Computed values

[GGA-PBEsol] Cs2PdF6 (Fm-3m), -1% uniaxial strain along [111]: mean electron mass = 3.10 electron masses